LDA gives V9Te7Se (P1) (remark: doubtful: it includes the strain energy of another functional's geometry) a mixing energy relative to V9Se8 and V9Te8 in the P1 structure of 5.629 meV per atom.